Calculated properties

Formula  Space group  Case  Theory  Remark  Result
mono-H-terminated Ge(110), one H per top-layer Ge  -  etch step (*Ge)(*GeH)GeCl2 + Cl(g) → (*GeH)GeCl3 + *Ge• (Cl• breaking the Ge-Ge back bond; once the site has reacted with 1 HCl), simulation cell with a 1.36 nm² cross-section parallel to the surface  r²SCAN+rVV10  -  bond distance of the new Ge–Cl bond in the final state 2.16 Å
Re (rhenium)  No. 194  free-standing (10-11) nanofilm (thickness 1.9 nm), 18 atomic planes, both surfaces ending in Re 0.35 Å above the adjacent plane as cut  r2SCAN  not checked against measurements  energy ΔE above the bulk crystalline phase (T = 0 K) 0.344 eV/atom; energy relative to bulk, normalised to the nominal surface area (T = 0 K) 3.55 J/m^2
anatase (titanium dioxide)  -  interstitial Ni (Ni<sub>i</sub>) diffusion, path: the lowest for long-range travel, charge +2  PBEsol  a rival form or path lies close; the supercell may bias an open shell's anisotropy; not checked against measurements  lowest principal value of the elastic dipole difference, saddle point minus orientation-averaged ground state (positive = expansive) -5.5 eV; second-largest eigenvalue of the migration dipole tensor P<sub>sad</sub> − ⟨P<sub>gs</sub>⟩, ground state averaged over its orientations, positive sign for dilation 0.7 eV; highest principal value of the activation elastic dipole tensor (saddle point minus orientation-averaged ground state, positive for expansion) 5.1 eV
MFM capacitor at 0 V (ferroelectric: Pca21 Hf<sub>0.5</sub>Zr<sub>0.5</sub>O<sub>2</sub> (111), both electrodes: Ir (111))  -  6 cation planes thick, ordered alloy, fcc Ir strained to fit the film, abrupt single-domain model, polarization counted from cubic fluorite, with 1/2 F added for each outermost cation at its top interface, polarized toward the top interface  r²SCAN+rVV10  the same calculation in HSE06 missed its lab check  n-type SBH (polarization away from the interface) 2.21 eV; electron barrier Φ<sub>e</sub> at the interface with positive bound polarization charge 2.48 eV; p-type Schottky barrier with polarisation pointing away from the interface 2.44 eV; φ<sub>Bp</sub> at the interface where P points from the film into the electrode 2.17 eV
isolated Pt adatom on Al(110)  -  -  r²SCAN+rVV10  the adatom is metastable, as it's lower once it enters or rearranges the surface  nearest-neighbor Al distance at the lowest-energy site 2.38 Å; elevation above the unadsorbed surface's outermost atom at the energetically lowest site 0.84 Å; Bader charge at the preferred adsorption site -2.92 e; Hirshfeld spin moment (absolute value) of the adsorbed atom at its global-minimum adsorption site 0.00 Bohr magnetons
protonolysis reaction BCl<sub>2</sub>I(g) + HI(g) → BClI<sub>2</sub>(g) + HCl(g)  -  -  transition-state theory with Eckart tunneling on ωB97M-V//ωB97X-D3(BJ)  this method missed its lab check on rates  log10 of the high-pressure-limit rate constant (cm³ molecule⁻¹ s⁻¹) at 100 °C -28.3; log10 of the high-pressure-limit rate constant (cm³ molecule⁻¹ s⁻¹) at 200 °C -25.1; log10 of the high-pressure-limit rate constant (cm³ molecule⁻¹ s⁻¹) at 300 °C -23.0; log10 of the high-pressure-limit rate constant (cm³ molecule⁻¹ s⁻¹) at 400 °C -21.4
Ga-doped cubic ZnS (F-43m) with 1.56% of the Zn sites substituted (4.0×10²⁰ cm⁻³)  -  neutral dopants in a periodic supercell, undoped r2SCAN lattice parameters  r2SCAN  not checked against measurements  average relative change in lattice parameter for an unconstrained cell 0.125 %; fractional lattice constant change divided by dopant number density 3.12 Å^3; theoretical strain-induced band-gap shift (dopant lattice strain only) -0.017 eV
a-Si<sub>3</sub>N<sub>4</sub> whose surface holds 4.3 F and 4.3 NH per nm²  -  surface Si atom (bonded to 3 N, and to C of the adsorbate; 2.2 Å below the adsorbate-free surface's top heavy atom) beside reacted CO (inserted into a surface Si-N bond), adsorbed at an areal density of 0.86/nm²  HSE06 ΔSCF on r²SCAN+rVV10 geometries  its lab check passed, but had no case like this; one small patch, and a learned potential made the glass; the surface is metastable, as it has a lower form; other products may be lower  Si 2p3/2 BE (vs. E<sub>vac</sub> of the adsorbate-free surface, one-point calibration to experiment) 106.45 eV; Si 2p3/2 chemical shift referenced to the substrate's own Si 2p3/2 line -0.64 eV
GaSb (gallium antimonide)  -  Ga vacancy paired with H in an interstitial position (V<sub>Ga</sub>–H<sub>i</sub>), charge -2, atom: Sb with 3 Ga at 2.63 to 2.64 Å, 2.3 Å from the defect  HSE06 ΔSCF on r²SCAN geometries  such values missed their lab check, which had only other elements; one k-point can split like atoms by about 0.3 eV  Sb 3d binding energy shift with respect to the pristine bulk -0.94 eV
amorphous Si<sub>2</sub>N<sub>2</sub>O surface bearing 1.7 NH<sub>2</sub> groups, 3.4 OH groups and 3.4 NH groups per square nanometer  -  etch step (*NH)2(*O)Si(OH) + HF(g) + NH3(g) → (*NH)2SiF(OH) + *OH + NH3(g) (HF breaking the Si-O back bond, with NH3 as the proton's relay), Si site with initial bond lengths Si-O 1.62, 1.66 Å and Si-N 1.70, 1.73 Å, breaking the 1.66 Å bond, 1.18 nm² cell  RPBE//r²SCAN+rVV10  r2SCAN+rVV10 missed its lab check on barriers; a higher saddle may lie on the way; a proton is already shared or passed in the adsorbed state; its edge-sharing tetrahedra may be unusually reactive; one patch of a glass that a learned potential made; one site of one small amorphous model; the surface is metastable, as it has a lower form  reaction barrier measured from the adsorbed initial state 1.63 eV
gas-phase dissociative electron ionization of ScCl<sub>3</sub>(thf) with loss of Cl⁺, leaving neutral ScCl<sub>2</sub>(thf) and 2 outgoing electrons  -  thf: tetrahydrofuran  PBE0-D3(BJ)//ωB97X-D3(BJ)  not checked against measurements  thermochemical threshold at 0 K 18.18 eV
reaction HfCp2(NH)Cl2* → HfCp2Cl2* + NH* on Hf/N-terminated HfN(100)  -  -  rev-vdW-DF2  this method missed its lab check; only an estimate, as no saddle converged  E<sub>a</sub> from the adsorbed reactant 2.87 eV
4H-SiC  P63mc  vanadium (V, which isn't a vacancy) on Si's site next to interstitial C, 4H polytype, charge +2, spin 1/2, on the quasi-cubic site of Si, about Cs symmetry, nucleus: C with 1 C at 1.46 Å, 3 Si at 1.91 to 2.17 Å and 1 V at 2.13 Å, 2.13 Å from the atom with the most spin  HSE06  -  ¹³C isotropic hyperfine parameter a<sub>iso</sub> -9.45 MHz; axial component b of the carbon-13 hyperfine tensor (A∥ = a + 2b) 6.88 MHz; Voronoi spin population of the atom 0.062 electrons; net p-electron spin within the atom's projector augmented-wave sphere 0.025 electrons
ferroelectric orthorhombic hafnium oxide  -  La incorporated on the Hf sublattice paired with H in an interstitial position (La<sub>Hf</sub>–H<sub>i</sub>), charge -1, spin 1/2, about C1 symmetry, nucleus: O with 1 H at 1.61 Å, 2 Hf at 2.03 to 2.09 Å and 1 La at 2.26 Å, 1.61 Å from the atom with the most spin  HSE06  this charge is never the stable one; the electron may be partly the host's own  net p-electron spin within the atom's projector augmented-wave sphere 0.211 electrons
Hf<sub>0.75</sub>Zr<sub>0.25</sub>O<sub>2</sub> in the tetragonal P42/nmc structure with Al replacing 6.25% of the cations, charge-balanced by vacancies on 1.56% of the O sites  -  fully relaxed, single Hf<sub>23</sub>Zr<sub>7</sub>Al<sub>2</sub>O<sub>63</sub> SQS  r²SCAN+rVV10  the tetragonal cell is distorted, and is tetragonal only on average  effective CN of Al 4.3; mean bond length at Al sites 1.825 Å; effective CN of Hf 6.5; mean bond length at Hf sites 2.126 Å; effective CN of Zr 6.6; mean bond length at Zr sites 2.144 Å
substitutional Ti on the Ni site at the NiAl(110)/Ru(0001) coincidence interface  -  solute coverage 1 atom per 0.93 nm², 8:15 coincidence cell, 30° rotation, Ru strained -0.2% and -2.2%  r2SCAN  this method missed its lab check; an idealized interface, with no sites tried inside the Ru; the conductor would break within itself first  Rice-Wang ΔW<sub>sep</sub> per solute, solute retained on the cleaved NiAl surface (< 0 embrittling) 0.96 eV; solute-induced change in the work of separation per unit area, with the solute left on the NiAl fracture surface 0.17 J/m^2
polar orthorhombic (Pca21) HfO<sub>2</sub> with Ba on 3.12% of the cation sites and Nb on 6.25% of the cation sites  -  cell relaxed to zero stress, single Hf<sub>29</sub>Nb<sub>2</sub>BaO<sub>64</sub> SQS, all units switched together through Pbcm, oxygen penetrating the cation planes  r²SCAN+rVV10  not checked against measurements  polarization reversal barrier 143.4 meV per formula unit; energy difference between the reversed and initial states at fixed dopant positions -1.2 meV per formula unit; ½ΔP on switching, c-axis component 67.1 μC cm⁻²
t-phase ZrO<sub>2</sub> (space group P42/nmc) with 12.5 cation% Ti  -  -2% biaxial strain relative to the polar phase's (111) plane, lowest-energy orientation for this phase, one Zr<sub>28</sub>Ti<sub>4</sub>O<sub>64</sub> SQS cell  r2SCAN  the same calculation in r2SCAN+rVV10 missed its lab check; the tetragonal cell is distorted, and is tetragonal only on average  relative energy with respect to the ferroelectric Pca2_1 film -15.9 meV per formula unit
bare Rh(111) surface  -  ordered monolayer of the phosphonic acid C10H6F17O3P (R-PO(OH)2 → RPO3* + H2, R = 1H,1H,2H,2H-perfluorodecyl), 2.3 molecules/nm², 1 per cell  rev-vdW-DF2  this kind of calculation missed its lab check  film thickness from the topmost atom of the uncoated substrate to the topmost atom of the monolayer, ignoring hydrogen 11.7 Å
In-Ga-O in the amorphous phase (In:Ga at. ratio 1:2)  -  Ga atom (bonded to 4 O; 2.70 Å from the defect) at an O vacancy holding one H (charge -1; as H on metal; the missing O was bonded to 3 Ga; nearest metals Ga at 1.9 Å, Ga at 2.1 Å, Ga at 2.4 Å, Ga at 2.7 Å and Ga at 3.4 Å)  LAK on r²SCAN geometries  such values missed their lab check; a learned potential made the glass; it may ionize in a larger cell; metals trap two of the electrons, and in HSE06 such forms are almost never as stable as charge +1  C_Q(⁷¹Ga) -22.0 MHz
Mo<sub>2</sub>C (dimolybdenum carbide)  No. 60  interstitial S (S<sub>i</sub>) diffusion, S on the C site with that atom kicked out in the ground state, at the highest saddle point for 3D diffusion, where S has 6 Mo and 1 C neighbors and host C is off-lattice  r2SCAN  rough, from a coarse k-mesh  relaxation volume 17.3 Å^3
O-precovered Ru(0001) (0.25 ML, hcp sites, 2×2)  -  C atom (in C2H5Zn; bonded to 3 H and C) of reacted ZnEt2 (split into C2H5Zn (on Ru) and C2H5 (on Ru)), adsorbed at an areal density of 0.57/nm²  PBEsol ΔSCF on r²SCAN+rVV10 geometries  its lab check passed, but had no case like this; other products may be lower  C 1s core-level binding energy relative to E<sub>F</sub> (calibrated against one experimental peak) 284.00 eV
bare GaN(10-10)  -  surface Ga atom (bonded to H and 3 N; 0.1 Å below the adsorbate-free surface's top heavy atom) beside reacted B2H6 (rearranged), coverage 1.01 per nm²  r²SCAN+rVV10  other products may be lower  d(Ga–H) 1.76 Å; d<sub>min</sub>(Ga–N) 1.90 Å; distance from Ga to its farthest bonded N neighbor 1.91 Å
one additional O atom incorporated in an amorphous ZrB<sub>2</sub> matrix  -  averaged over the simulated samples, no tunneling contribution  PBEsol + harmonic transition-state theory on rescaled r²SCAN geometries and vibrations  not checked against measurements; a most stable site has a host atom moved to another place, and a lower one may have been missed; mostly host atoms move at a saddle, so the prefactor is poor; a cell of the glass isn't fully settled; the settled glass's own saddles weren't calculated, which makes the barrier unsure; for H in metallic glasses such barriers are mostly above the measured ones; a learned potential made the glass; may be off by several orders of magnitude  lg(D/(m²·s⁻¹)) at 25 °C -50.3; lg(D/(m²·s⁻¹)) at 100 °C -41.6; lg(D/(m²·s⁻¹)) at 400 °C -26.0
gas-phase protolysis Nb((CH3)3CN)(N(CH3)2)3 + HI → Nb((CH3)3CN)(N(CH3)2)2I + HN(CH3)2  -  -  r²SCAN-D4//ωB97X-D3(BJ)  the same calculation in ωB97M-V missed its lab check on transition metals' reaction enthalpies  ΔH of reaction at 298 K -99.5 kJ mol⁻¹
As_2O≡Ga• defect near the interface of Al<sub>2</sub>O<sub>3</sub> on cation-ended In<sub>0.5</sub>Ga<sub>0.5</sub>As(001)  -  0.5 Å into the In0.5Ga0.5As from interface 2, the lower cation-terminated (001) face of In0.5Ga0.5As against Al2O3, total charge -1, reaction: Ga-H + H in a bond of the channel → bare Ga + H2  HSE06  one path at one site in one model; the bonds that change differ from those named; not checked against measurements  ΔE‡ (forward) 0.83 eV; reverse barrier 0.69 eV; total-energy change from initial to final state 0.14 eV
(Ba, Zr) co-substituted perovskite SrTiO<sub>3</sub> (1 Ba on Sr sites and 1 Zr on Ti sites per 8 formula units)  -  one quasi-random cell, stress-free, space group R3  r²SCAN+rVV10  not checked against measurements  effective coordination number (ECN) of barium 11.6; maximum barium offset with respect to its site in the ideal structure 0.09 Å; average distance from Ti to its bonded neighbors 1.949 Å; shortest bond distance involving titanium 1.868 Å; effective coordination number (ECN) of titanium 5.7; maximum titanium offset with respect to its site in the ideal structure 0.15 Å
CdTe (cadmium telluride)  No. 216  H_i at the 30° Te-core Shockley partial, dislocation with b = 1/6⟨112⟩ and u = ⟨110⟩ on the (111) slip plane, lowest-energy core found, one defect per 18.5 Å of dislocation  r2SCAN  -  d<sub>NN</sub>(H) at the dislocation core, q = +1 1.67 Å; q_Löwdin(H) at the dislocation core, defect charge q = +1 0.00 e; lowest-energy site to core center distance (q = +1) 1.6 Å; excess Voronoi volume, in the undecorated dislocation core, of the lowest-energy site for defect charge +1 -1.8 %
Si<sub>2</sub>Cl<sub>6</sub>* → SiCl<sub>2</sub>SiCl<sub>3</sub>* + Cl* on Co/Si-terminated CoSi(100) with 3.4 preadsorbed CO per nm²  -  1.17 nm² of surface per periodic cell  harmonic transition-state theory on RPBE//rev-vdW-DF2  any barrier to entering the layer is left out; may be too fast, as any rise to the separated fragments isn't counted  log10 of the reactive uptake coefficient at 300 °C, excluding site blocking by the layer -16.3
AlN (aluminum nitride)  -  Re incorporated on the Al sublattice (Re<sub>Al</sub>), total magnetic moment 1 μB for q = +1 and 0 μB for q = 0  DD-r²SCAN  -  E(+/0) - E<sub>VBM</sub> 3.75 eV; E<sub>CBM</sub> - E(+/0) 2.90 eV
elementary step SiF<sub>2</sub>I* → SiFI* + F* at the Co/Si-terminated (110) surface of CoSi<sub>2</sub>  -  -  optB88-vdW//rev-vdW-DF2  the same calculation in rev-vdW-DF2 missed its lab check  E<sub>a</sub> from the adsorbed reactant 0.84 eV
outward diffusion of F at the stepped Mo(321) surface  -  the most weakly bound atom of an adsorbed layer of 10.8 F atoms/nm² (6 per cell), with the others left on the surface, from its most stable site up to 2.15 Å deep to that on the surface  BEEF-vdW on rescaled rev-vdW-DF2 geometries  not checked against measurements; a lower route may have been missed  overall energy barrier without zero-point correction 0.29 eV